DFT results

Crystal; Symmetry; System; Method; Remark; Result
aqueous ligand exchange reaction [SiO2(OH)2]²⁻ + HF → [SiO2F(OH)]²⁻ + H2O; -; -; PBE0-D3(BJ)/SMD//B3LYP-D4 with no outer waters; not checked against measurements, and ωB97M-V/SMD's mean absolute error on binding constants is 8.1 log units; log K at 25 °C 10.2
cubic indium sesquioxide; -; nearest-neighbor O_i–Si_In pair, charge 0, spin 1/2, on the In site with 6 O at a mean 2.19 Å, about C1 symmetry, nucleus: O with 4 In at 2.14 to 2.28 Å, 2.6 Å from the atom with the most spin; r2SCAN on HSE06 geometries; "this charge is never the stable one; in a test radical the isotropic part was over 25% off the all-electron value"; "isotropic ¹⁷O HFCC -10.2 MHz; ¹⁷O axial hyperfine parameter b with A∥ = a + 2b -6.26 MHz"
indium gallium zinc oxide (InGaZnO4); P2/m; nearest-neighbor V_In–Si_Ga pair, row-ordered Ga/Zn, charge state -2, at the In site coordinated by 6 O (2.15–2.21 Å); r2SCAN; such values missed their lab check, which had only other elements; "initial-state In 3d core-level binding energy shift relative to the pristine crystal for an atom 2.8 Å from the defect center -0.73 eV; initial-state In 3d core-level binding energy shift relative to the pristine crystal for an atom 3.6 Å from the defect center -0.95 eV; initial-state In 3d core-level binding energy shift relative to the pristine crystal for an atom 4.2 Å from the defect center -0.83 eV; initial-state In 3d core-level binding energy shift relative to the pristine crystal for an atom 4.3 Å from the defect center -0.95 eV; initial-state Zn 2p core-level binding energy shift relative to the pristine crystal for an atom 4.4 Å from the defect center -0.17 eV; initial-state Ga 2p core-level binding energy shift relative to the pristine crystal for an atom 4.4 Å from the defect center -0.10 eV"
gas-phase ion-pair dissociation e⁻ + PCl5 → PCl4⁺ + Cl⁻ + e⁻; -; -; PBE0-D3(BJ)//ωB97X-D3(BJ); not checked against measurements; thermochemical threshold at 0 K 5.75 eV
a vacancy of Se in free-standing monolayer WSe2 (2H) under 2% biaxial tension; -; -; r2SCAN+rVV10 + SOC; such values missed their lab check; "(0/−1) acceptor level above the valence band 1.22 eV; (0/−1) acceptor level below the conduction band -0.05 eV; charge-state transition energy E(0/-1) on the absolute vacuum scale -3.95 eV"
He–Be pair (neutral atoms, isolated); -; energetically lowest electronic state obtained; scalar-relativistic r2SCAN; -; "excitation energy from the lowest to the next electron configuration found at 0.4 Å 0.35 eV; excitation energy from the lowest to the next electron configuration found at 0.45 Å 0.20 eV; excitation energy from the lowest to the next electron configuration found at 0.5 Å 0.09 eV; excitation energy from the lowest to the next electron configuration found at 0.6 Å 0.06 eV; excitation energy from the lowest to the next electron configuration found at 0.7 Å 0.12 eV; excitation energy from the lowest to the next electron configuration found at 0.8 Å 0.12 eV"
Ti_5/TaC(100) (clean surface); -; energetically best mounded or standing shape; r2SCAN+rVV10; -; "smallest Ti-Ti separation within the cluster 2.44 Å; shortest interatomic distance to C in the surface 1.99 Å; Bader charge transfer from the cluster to the support (positive when the cluster loses electrons) 2.40 e; cluster net spin magnetic moment from Hirshfeld analysis 0.1 μ_B; E_adh (vs. isolated cluster at its as-adsorbed geometry, positive if bound) 13.22 eV"
mono-H-terminated Si(100)-(2×1) (one H bonded to each dimer atom); -; etch step (*Si)2(*SiH)SiH + HF(g) + H2O(g) → (*Si)(*SiH)SiHF + *SiH + H2O(g) (HF breaking the Si-Si back bond, with H2O as the proton's relay), surface area of 1.18 nm² per cell; RPBE//r2SCAN+rVV10; not checked against measurements; "coadsorption energy of the two molecules before reaction (negative = bound) -0.05 eV; reaction energy at infinite separation of both reactants and products -0.07 eV; reaction energy with products still adsorbed, relative to the separated reactants 0.01 eV; energy to desorb the gaseous product -0.08 eV"
gas-phase dissociation BH(OiPr)⁻ → BH⁻ + OiPr; -; -; ωB97M-V//ωB97X-D3(BJ); not checked against measurements; ΔE_diss(0 K) 5.12 eV
the product complex of the gas-phase ligand exchange Al(CH3CH(CH3)O)(CH3)2 + Zn(C2H5)2 → Al(C2H5)(CH3)2 + Zn(CH3CH(CH3)O)(C2H5); -; singlet; ωB97X-D3(BJ); -; "distance between the Zn and O atoms that become bonded in the reaction 1.96 Å; Zn-O MBO (bond formed on reaction) 0.43"
Ge–Cs pair (neutral atoms, isolated); -; lowest-lying state found, unrestricted orbitals; scalar-relativistic r2SCAN; -; "⟨S²⟩ at 2.2 Å 0.76; ⟨S²⟩ at 2.4 Å 0.76; ⟨S²⟩ at 2.6 Å 3.75; ⟨S²⟩ at 2.8 Å 3.75"
Fe(100) substrate with a pseudomorphic W coating; -; -; r2SCAN+rVV10; this method missed its lab check on wetting; "ΔE per atom for adding monolayer 1 from unstrained bulk metal (< 0 for wetting) 1.07 eV; formation energy per atom of monolayer 2 relative to the unstrained bulk metal 0.55 eV; formation energy per atom of monolayer 3 relative to the unstrained bulk metal 0.52 eV; Δγ for the first monolayer, bulk-metal reference 2.11 J m⁻²; cohesive energy per atom of the first monolayer on the substrate, including film–substrate bonding, vs. free atoms (positive = bound) 7.28 eV; energy of the substrate-capped first monolayer relative to the uncapped overlayer, per film atom -0.26 eV"
gaseous LuMe3; -; name: trimethyllutetium; r2SCAN-D4//ωB97X-D3(BJ); not checked against measurements; "vertical ionization potential 8.05 eV; adiabatic ionization energy 7.70 eV; vertical EA 0.71 eV; adiabatic electron affinity 0.85 eV; negative-ion vertical detachment energy 0.88 eV"
sinoite (disilicon dinitride oxide); -; nearest-neighbor H_i–V_Si pair, charge -2, spin 1/2, about C1 symmetry, nucleus: Si with 1 O at 1.62 Å and 3 N at 1.69 to 1.75 Å, 1.69 Å from the atom with the most spin; PBEsol on HSE06 geometries; the isotropic part lacks core polarization; "isotropic part of the ²⁹Si hyperfine tensor 27.2 MHz; A_dip(²⁹Si) (A∥ = A_iso + 2A_dip) -1.67 MHz"
gas-phase ion-pair formation e⁻ + GeHMe3 → GeHMe2⁺ + CH3⁻ + e⁻; -; -; ωB97M-V//ωB97X-D3(BJ); not checked against measurements; thermochemical threshold at 0 K 10.03 eV
12-cation-layer unsupported (100) slab of anatase TiO2 (space group I41/amd); -; clean surface; r2SCAN+rVV10; not checked against measurements; "bond length averaged over cation layer 1 counting inward from the surface with the higher vacuum level E_vac 1.881 Å; bond length averaged over cation layer 2 counting inward from the surface with the higher vacuum level E_vac 1.951 Å; bond length averaged over cation layer 3 counting inward from the surface with the higher vacuum level E_vac 1.937 Å; bond length averaged over cation layer 4 counting inward from the surface with the higher vacuum level E_vac 1.949 Å; bond length averaged over cation layer 5 counting inward from the surface with the higher vacuum level E_vac 1.943 Å; bond length averaged over cation layer 6 counting inward from the surface with the higher vacuum level E_vac 1.945 Å"
gaseous Cr(PF3)3⁻; -; sextet, anion of: tris(trifluorophosphine)chromium; ωB97X-D3(BJ); a ground state's spin is unsure; zero-point vibrational energy 0.812 eV
silver(I) orthoborate (Ag3BO3); R32; crystal structure from r2SCAN; HSE06 + Boltzmann transport with a constant relaxation time; "the same calculation in r2SCAN missed its lab check on Hall coefficients for a constant mean free path; its Fermi surface is small, so slight doping could change this greatly; the lattice has imaginary phonons at 295 K in one or more functionals; a component's sign depends on the scattering that is assumed"; "ordinary Hall effect (OHE) coefficient in a weak a-axis magnetic field at 295 K (negative for electrons) -2450 ×10⁻¹⁰ m³/C; normal Hall coefficient at 295 K in a weak magnetic field parallel to c (negative for n-type conduction) -2910 ×10⁻¹⁰ m³/C; low-field ordinary Hall constant at 295 K, averaged over field directions (positive if hole-like) -2600 ×10⁻¹⁰ m³/C"
cubic scandium(III) oxide; -; vacancy-mediated nitrogen diffusion on the oxygen sublattice, path: the lowest for long-range travel, charge +1; PBEsol; "a rival form or path lies close; not checked against measurements"; "activation volume for migration (positive when the barrier increases with pressure) 3.9 Å^3; dE_m/dε for in-plane biaxial strain, (001) plane (ε > 0 in tension, min. over orientations) -135 meV/%; highest slope of migration energy vs. tensile biaxial strain in the (001) plane among hop orientations 13 meV/%; smallest signed change in migration barrier per unit tensile strain over all orientations, uniaxial stress along [110] -90 meV/%; max. dE_m/dε over orientations (uniaxial stress ∥ [110], tensile ε > 0) 19 meV/%"
methylated amorphous SiO2 as a model for SiOCH, with 2.8 Si–CH3 nm⁻² and 1.4 OH nm⁻²; -; diethyl disulfide adsorbed, 1.45 nm² periodic slab, gas held at 10 Pa; transition-state theory on rev-vdW-DF2//r2SCAN+rVV10; "not checked against measurements; one patch of a glass that a learned potential made; the slab may have a lower form"; log10 of the fractional coverage of physisorbed or chemisorbed intact molecules in equilibrium with the gas at 250 °C, not counting reactions -7.1
amorphous multicomponent oxide with In, Ga and Zn cations in a mole ratio of 2:1:1; -; "O atom (neighbours Ga at 1.86 Å (which has 4 O), Ga at 1.97 Å (5 O), In at 2.11 Å (6 O); 2.4 Å from the defect) at an O vacancy (charge 0; the missing O was bonded to 2 Ga and 1 Zn; nearest metals Zn at 1.5 Å, Ga at 1.6 Å, Ga at 2.3 Å, Ga at 2.5 Å and Ga at 3.4 Å)"; LAK on r2SCAN geometries; "such values missed their lab check; a learned potential made the glass"; "C_Q(¹⁷O) 4.68 MHz; EFG asymmetry parameter η 0.64"
palladium (Pd); Fm-3m; O–vacancy complex, vacancies in thermal equilibrium, O2 partial pressure of 1 bar, neglecting compound formation; r2SCAN; "not checked against measurements; run without spin, though r2SCAN would give the crystal moments"; "log₁₀ solubility of O (O/host atomic ratio) at 100 °C -16.9; log₁₀ solubility of O (O/host atomic ratio) at 400 °C -11.0; log₁₀ solubility of O (O/host atomic ratio) at 800 °C -8.2"
amorphous In-Ga-Zn oxide (In:Ga:Zn = 3:2:1); -; O atom (bonded to 1 In and 2 Ga at 1.85 to 2.20 Å), defect-free, quenched sample 2; r2SCAN; "such values missed their lab check; a learned potential made the glass"; "C_Q(¹⁷O) 6.05 MHz; EFG asymmetry parameter η 0.26"
Si-terminated bare CoSi2(111) surface (outermost trilayer Si-Co-Si); -; "surface Co atom (bonded to 7 Si, and to C of the adsorbate; 0.2 Å below the adsorbate-free surface's top heavy atom) beside intact adsorbed Mo(CO)6, adsorbed at a surface density of 0.91 × 10¹⁴ per cm²"; PBEsol ΔSCF on r2SCAN+rVV10 geometries; "its lab check passed, but had no case like this; its calibration, in a metal, may not carry over; at best metastable, as a reacted form is lower"; binding energy Eb of the cobalt 2p3/2 level with respect to the Fermi energy after calibration to one experimental line 779.00 eV
gas-phase reaction Te(NMe2) → Te + NMe2; -; -; PBE0-D3(BJ); "not checked against measurements; spin-orbit coupling is treated only roughly"; "bond dissociation enthalpy at 298 K 187.4 kJ mol⁻¹; molar reaction entropy Δ_rS_m at 298 K and 1 bar 131 J/(mol K)"
O-vacancy defect with NH added, near the a-Al2O3/a-InGaZnO4 heterointerface; -; 2.0 Å deep in a-Al2O3, measured from interface 1; TASK; "one site in one model; shallow levels aren't counted; includes a wider rearrangement of the stack; a charge that is stable in HSE06 wasn't tried in r2SCAN"; "q(EF = E_VBM), a-InGaZnO4 3 e; stable charge state at the CBM of amorphous InGaZnO4 0.00 e"
amorphous In-Ga oxide (In:Ga = 2:1); -; O atom (bonded to 2 In and 2 Ga at 1.82 to 2.22 Å), defect-free, quenched sample 2; HSE06 on r2SCAN geometries; "such values missed their lab check; a learned potential made the glass"; C_Q(¹⁷O) -2.63 MHz
P42/nmc-phase ZrO2 whose cation sites are 3.12% La and whose anion sites are 1.56% Cl; -; unstressed, disorder represented by a single Zr31LaO63Cl quasirandom cell; r2SCAN; "not checked against measurements; the tetragonal cell is distorted, and is tetragonal only on average"; "short lattice constant of the pseudocubic cell 5.147 Å; pseudocubic lattice parameter bpc, with apc ≤ bpc ≤ cpc 5.149 Å; longest cell edge in the pseudocubic setting 5.322 Å"
molybdenum (Mo); Im-3m; self-supporting film (orientation (100), thickness 0.63 nm), 4 atomic layers thick, top surface covered by an ordered hydrogen overlayer at 10.1 atoms nm⁻², T = 300 K, current ∥ [001]; r2SCAN; not checked against measurements; "G_ball/W 8.82 G₀/nm; specific ballistic conductance Gb/A 1.08 ×10¹⁵ S/m²; area-normalized ballistic conductance relative to bulk 0.880; conductivity normalised by its bulk value at the same constant τ 0.531"
the aqueous equilibrium [CoCl3(H2O)3] ⇌ [CoCl3(OH)(H2O)2]⁻ + H⁺; -; -; PBE0-D3(BJ)/SMD//B3LYP-D4 with no outer waters and a literature proton hydration energy; "the same calculation in ωB97M-V/SMD missed its lab check; the method's mean absolute error on like measurements is 4.1 log units; a closed shell was kept, though an open one is lower"; negative base-10 logarithm of the acid dissociation constant at 25 °C 8.5
β-trisilicon tetranitride; -; Zr_Si, charge 0, atom: N with 3 Si at 1.76 to 1.77 Å and 1 Zr at 2.83 Å, 2.8 Å from the defect; r2SCAN; -; "net Bader charge on N in the ground state -2.31 e; Δq_Bader(N) relative to the pristine bulk 0.00 e"
near-interface N vacancy in Si3N4/Si(001); -; 3-coordinated site (all Si) in amorphous Si3N4, 3.7 Å away from interface 1; HSE06; one site in one model; "total spin moment in charge state -1 0.00 μ_B; nearest Si–Si spacing across the vacancy for q = -1 2.37 Å"